| formula | symmetry | system | method | remark | result | measured |
|---|---|---|---|---|---|---|
| NbAlC2 | No. 186 | - | GGA-PBEsol | - | lowest optical phonon at the zone centre (negative if imaginary) 101.5 cm⁻¹ | - |
| GaSc3N4 | No. 156 | with the lattice vectors of In3GaN4 | GGA-PBEsol | - | mean distance to the nearest neighbour 2.078 Å; mean distance from the Sc site to its 4 nearest neighbours 2.126 Å | - |
| Co3Fe5 | No. 229 | +0.8% equibiaxial strain in (001) | EAM (force field) | - | volume 11.5 Å³/atom | - |
| Sn2Ni2CuAg3 | No. 6 | +2% uniaxial strain parallel to [001] | r²SCAN | - | lattice constant a 5.090 Å; lattice constant b 4.429 Å; lattice constant c 5.684 Å; density 9.618 g/cm³; mean distance to the nearest neighbour 2.675 Å; shortest distance from Cu to its first shell of neighbours 2.667 Å | - |
| Al2Sc3N5 | No. 166 | -1% equibiaxial strain in (11-20) | SevenNet-0 (machine-learned potential) | - | energy relative to the unstrained cell 2.814 meV/atom; mean in-plane stress, positive in tension -4.468 GPa | - |
| PtCu3Al8 | C222 | -2% biaxial strain in the (100) plane | GGA-PBEsol | - | longest distance from Cu to its first shell of neighbours 2.582 Å; strain normal to the (100) plane 1.742 % | - |
| C | No. 227 | - | GGA-PBEsol | - | mean electronic relative permittivity 5.795; long-wavelength refractive index (mean over directions) 2.407; birefringence (extraordinary less ordinary index) 0.000 | electronic permittivity = 5.66 (diamond, square of refractive index), refractive index = 2.42 (diamond, visible light); C (graphite, P63/mmc): size of the birefringence = 0.5 (single crystal) |
| CuIr | No. 221 | - | BLYP | doubtful: it includes the strain energy of another functional's geometry | energy of formation 0.33 eV/atom | - |